Simulation summary

formula & space group & case & theory & remark & result \\
\hline
silylation channel of the gas-phase In(CH$_{3}$)$_{3}$ + SiH$_{2}$Cl$_{2}$ reaction leading to In(SiHCl$_{2}$)(CH$_{3}$)$_{2}$ + CH$_{4}$ & - & - & ωB97X-D3(BJ) & - & r(In–C) of the reacting bond in the first reactant 2.15 Å; Mayer bond order in reactant 1 of the In–C bond involved in the reaction 1.03; q(In) (Hirshfeld, reactant 1) 0.60 e; length of the reacting H–Si bond in the second reactant 1.47 Å; Mayer bond index for the H-Si bond that reacts in the second reactant 0.94 \\
monoclinic ZrO$_{2}$ & P2$_{1}$/c & Al incorporated on the Zr sublattice complexed with a H interstitial defect, charge 0, C1 symmetry, local vibrational mode: the 2nd highest of 2, a bend or wag of H across its bond to O & HSE06 at r2SCAN's lattice & - & harmonic vibrational frequency (72-site supercell, single k-point) 947 cm^-1 \\
Al$_{0.75}$Sc$_{0.25}$N (wurtzite), Y content 8.33% of cation sites & - & (0001) film, ε$_{xx}$ = ε$_{yy}$ = -3%, single SQS cell (Al$_{32}$Sc$_{12}$Y$_{4}$N$_{48}$) & r2SCAN & not checked against measurements & √(C$_{33}$^D/ρ) 9.12 km s⁻¹ \\
reaction Ru(C6H6)(tmm)* + O* → Ru(cyclo[CCHCHCHCHCH])(tmm)* + OH* on Ru(0001) & - & tmm: trimethylenemethane & harmonic transition-state theory on RPBE//rev-vdW-DF2 & - & log10(k$_{f}$/s⁻¹) at 200 °C, per site at unit coverages -2.9; log10(k$_{f}$/s⁻¹) at 300 °C, per site at unit coverages -0.2; log10(k$_{f}$/s⁻¹) at 400 °C, per site at unit coverages 1.7; 300 °C reverse rate constant per site at unit coverages, log10(k/s⁻¹) -11.7 \\
a-HfO$_{2}$ slab with 6.7 surface OH per nm² & - & tetrakis(dimethylamido)hafnium adsorbed on a full inhibitor layer of pivalic acid (bound by tBuCOOH + OH* → C5H9O2* + H2O; 3.3 per nm²), A = 1.19 nm², P = 10 Pa & transition-state theory on ωB97M-V//r2SCAN+rVV10 & not checked against measurements; one patch of a glass that a learned potential made; with estimated vibrations & lg θ$_{eq}$ for molecular adsorption at 250 °C, with no reactions considered -9.2 \\
Al$_{0.67}$Sc$_{0.33}$N (wurtzite), In content 4.17% of cation sites & - & fully relaxed Al$_{30}$Sc$_{16}$In$_{2}$N$_{48}$ supercell, one special quasi-random structure & HSE06 & not checked against measurements & a lattice parameter 3.278 Å; lattice constant c 5.031 Å \\
additional Ru atom in F-doped silica glass (SiOF) with 7% F & - & charge q = 0, average of all cells & r2SCAN & not checked against measurements; the glass is a bond-switching model & diffusion barrier for 10 Å of travel starting at the global-minimum site 1.14 eV \\
aqueous cleavage of the Si-O bond of Si(OH)3-OB(OH)3⁻ (a cluster model of borosilicate glass) by acid hydrolysis with H3O⁺ & - & 1 M etchant, 3 more waters treated explicitly, associative channel & PBE0-D3(BJ)/SMD//B3LYP-D4 & this method missed its lab check; the change with temperature is unreliable & log₁₀(k$_{TST}$/s⁻¹) per bond (80 °C, [etchant] = 1 M) 3.1; log₁₀(k$_{TST}$/s⁻¹) per bond (160 °C, [etchant] = 1 M) 4.2 \\
gas-phase dissociation InH3(NMe3) → InH3 + NMe3 & - & - & ωB97M-V//ωB97X-D3(BJ) & not checked against measurements & 0 K bond dissociation energy 0.92 eV \\
bare Mo(110) & - & ordered monolayer of the sulfonic acid C12H26O3S (R-SO3H → RSO3* + ½ H2, R = dodecyl) & BEEF-vdW on rev-vdW-DF2 geometries & this kind of calculation missed its lab check & packing density with the lowest energy per molecule among 3.58, 4.09 and 4.77 4.09 molecules/nm² \\
rock salt AlN with Sc on 25% of the cation sites & - & stress-free, one quasi-random Al36Sc12N48 cell & HSE06 on r2SCAN+rVV10 geometries & not checked against measurements & VBM relative to wurtzite, aligned at the anions 1.11 eV; conduction-band offset relative to the wurtzite phase, aligned at the anions -0.76 eV \\
4H-SiC & - & Ca incorporated on the C sublattice, Wyckoff 2b site, 4-fold coordinated by Si, mean neighbour distance 1.88 Å & DD-RSH-CAM & a further charge may be stable & highest stable charge state 4 e \\
cyclo[CH$_{2}$CH$_{2}$CH$_{2}$CHCH]* ⟶ cyclo[CH$_{2}$CH$_{2}$CHCHCH]* + H* on NbSi$_{2}$(10$\bar{1}$2) with Si termination & - & - & rev-vdW-DF2 & this method missed its lab check; the barrier may be too low, as DFT didn't follow the whole path & energy barrier for the surface reaction from the adsorbed initial state 0.80 eV; E$_{a}$,app (from the gas-phase reactant) -0.30 eV \\
clean Si(100)-p(2×2) surface with asymmetric dimers & - & Si atom (bonded to 2 F, and to 2 Si of the surface) of intact adsorbed SiF2, surface concentration Γ = 0.85 nm⁻² & r2SCAN on r2SCAN+rVV10 geometries & - & net Bader charge of the silicon atom in the ground state 1.62 e; Bader charge on core-ionised Si, counting the hole's positive charge 1.07 e; ΔN$_{Bader}$ of the adsorbate (core-hole state minus ground state, overestimates charge transfer) 1.33 \\
gas-phase oxidative addition Ru(C2H5)Cp(CO) + H2 → RuH2(C2H5)Cp(CO) & - & - & ωB97M-V//ωB97X-D3(BJ) & - & Eckart tunnelling correction κ for the highest-energy TS at 100 °C 1; Eckart tunnelling correction κ for the highest-energy TS at 200 °C 1; Eckart tunnelling correction κ for the highest-energy TS at 300 °C 1; Eckart tunnelling correction κ for the highest-energy TS at 400 °C 1 \\
Hf-substituted R3m InGaZnO$_{4}$ (Ga-site fraction 4%, dopant density 4.9×10²⁰ cm⁻³) & - & periodically doped crystal, Ga and Zn segregated by layer, neutral dopants, cell held at the pristine r2SCAN size and shape, no spin-orbit interaction & LAK on r2SCAN geometries & the same calculation in HSE06 missed its lab check & c-axis optical effective mass of the undoped host at the same electron density in the rigid-band approximation 0.361 m_0; optical effective mass for E ⊥ c (pure host, rigid bands, equal electron count) 0.358 m_0 \\